With MS0, we obtain for stannite-type Cu2HgSnTe4 a calculated gap between filled and empty levels of 0.000 eV.
Calculations on a sheet of W4MoS7Se3 [Cm] (1 layer) with HSE06+D3(BJ) (remark: doubtful) yield an ionization potential of 6.02 eV.
Calculations on the O_N defect in Al2 N1 P1 [Pmc21] (1 out of 16) with MACE-MPA-0 (machine-learned potential) yield a substitution energy of -1.92 eV.
With r2SCAN meta-GGA, we obtain for Ag1 I1 Te1 [C2/m] a volume of 33.0 Å³ per atom.
With GGA-PBEsol, we obtain for a (100)-oriented surface of Fe1 La1 Si3 [I4mm] (4.1 Å thick film) a net magnetic moment of 0.39 μB per atom.
Calculations on AuBi2As [R3m] with GGA-PBEsol yield an elastic constant C33 of 120.8 GPa, an elastic constant C44 of 33.21 GPa and a Poisson's ratio (Hill average) of 0.379.
Calculations on the Sc_V defect in wolframite-type InVO4 [P2/c] (1 out of 4) with HSE06 hybrid DFT yield a calculated widest gap near the Fermi level of 2.745 eV, a calculated gap between filled and empty levels of 2.745 eV, a net spin moment of the cell of 2 μB and a largest spin moment on one atom of 0.577 μB.
With PBEsol+DMFT, we obtain for the V_Sn⁰ defect in Co1 Pt6 Sn1 [P4/mmm] (supercell of 32 atoms) a largest lasting moment of a d shell in the paramagnet of 1.884 μB and a largest instantaneous moment of a d shell of 2.029 μB.
With GGA-PBEsol, we obtain for a neutral Ti vacancy in a sheet of GeTiTe3 (30-atom cell) a work function of 4.91 eV.
With HISS, we obtain for a sheet of In1 Sb1 Se3 a calculated widest gap near the Fermi level of 1.060 eV and a calculated gap between filled and empty levels of 1.060 eV.
With r2SCAN meta-GGA, we obtain for the (10-10) surface of Zr6SiSb2 [P-62m] (6.5 Å film) a density of states within about 0.2 eV of the Fermi level of 0.955 states/eV per atom.
With optPBE-vdW, we obtain for the Ti_Hf defect in Hf2 Zr7 [P-62m] (1 out of 6) a density of states within about 0.4 eV of the Fermi level of 1.204 states/eV per atom.
With GGA-PBEsol, we obtain for Hg3 Se4 Sn1 [I-42m] a formation energy of -0.17 eV per atom.
With GGA-PBEsol, we obtain for a (10-10)-oriented surface of Mg6 Sr2 Zn3 [P-62m] (22.1 Å thick film) (remark: doubtful) a density of states within about 0.2 eV of the Fermi level of 0.622 states/eV per atom.
With DFT-LDA, we obtain for CrB-type YSi [Cmcm] a density of states within about 0.2 eV of the Fermi level of 0.554 states/eV per atom and a mean Fermi velocity of 4.098 10⁵ m/s.
With r2SCAN meta-GGA, we obtain for the W_In defect (site 1 of 2) in bixbyite In2O3 [Ia-3] (1 out of 16) (remark: doubtful: the moment doesn't fit the electron count, so bands are partly filled on this k-mesh) a calculated widest gap near the Fermi level of 1.693 eV and a calculated gap between filled and empty levels of 0.000 eV. In the lab, undoped In2O3 (cubic, Ia-3) shows a band gap of 2.8 eV.
With TM, we obtain for the W_Sc defect in Au2 Rh1 Sc1 [P4/mmm] (1 out of 8) a density of states within about 0.4 eV of the Fermi level of 0.444 states/eV per atom.
With r2SCAN meta-GGA, we obtain for a (110) film of ZrPtZnIn (about 9 Å thick, with Al for the outermost In) an ionization potential of 4.38 eV.
Calculations on the Ir_Ru defect in Al5 Co1 Ni2 Ru2 [P4/mmm] (1 out of 8) with r2SCAN meta-GGA yield a lattice constant a of 2.950 Å, a lattice constant c of 14.20 Å, a mean distance from the doped site to its 14 nearest neighbours of 2.729 Å and a change in volume per atom of 0.028 %.
With PET-MAD-S 1.6+D3(BJ) (machine-learned potential), we obtain for a (010)-oriented surface of Co1 La1 N3 [C2/m] (8.0 Å thick film) a surface energy of 1.04 J/m².
With r2SCAN meta-GGA, we obtain for the Ta_Mo⁰ defect in a sheet of Mo1 Se4 Ta1 (supercell of 36 atoms) a work function of 5.59 eV.
Calculations on InSn3Se4 [P4/mmm] with DFT-LDA yield a calculated band gap of 0.00 eV.
Calculations on the Zn_In defect in Ba5 In1 Pt2 [Fmmm] (1 out of 4) with r2SCAN meta-GGA yield a substitution energy of 1.10 eV.
With r2SCAN meta-GGA, we obtain for the (100) surface of BeAg2SnSe4 [I-4] (5.9 Å film) an electron affinity of 5.30 eV.
Calculations on Al1 N4 Sc3 [P-43m] with r2SCAN+rVV10 yield a volume of 13.3 Å³ per atom.
Calculations on La2 P1 Te1 [R3m] with r2SCAN meta-GGA yield a lattice constant a of 4.317 Å and a lattice constant c of 23.12 Å.
With WC, we obtain for the In_Y defect in Bi1 O2 Y2 [I4/mmm] (1 out of 10) (remark: doubtful: it includes the strain energy of another functional's geometry) a substitution energy of 5.12 eV.
With r2SCAN meta-GGA, we obtain for Au1 Ca2 Ga1 [Amm2] a formation energy of -0.65 eV per atom.
With HSE06 hybrid DFT, we obtain for Ag1 Cu3 Ru2 [Amm2] a density of states within about 0.2 eV of the Fermi level of 0.675 states/eV per atom.
With HSE03, we obtain for La8Si7Ge [Cm] a calculated band gap of 0.00 eV.
Calculations on a neutral C vacancy (site 1 of 2) in a sheet of ZnB2C8N8 (19-atom cell) with HSE06 hybrid DFT yield a calculated widest gap near the Fermi level of 5.297 eV, a calculated gap between filled and empty levels of 5.297 eV and a net spin moment of the cell of 2 μB.
Calculations on a neutral Sc vacancy (next to 3 S) in Sc8PTe3S3 [R-3m] (30-atom cell) with GGA-PBEsol yield a density of states within about 0.4 eV of the Fermi level of 0.527 states/eV per atom.